Simulation summary

W [Im-3m], ordered substitutional alloy with Mo occupying 1/16 of the W sites, charge-neutral W15Mo cell with Pm-3m symmetry by r²SCAN -> mean lattice constant a (of the host's cell) 3.166 Å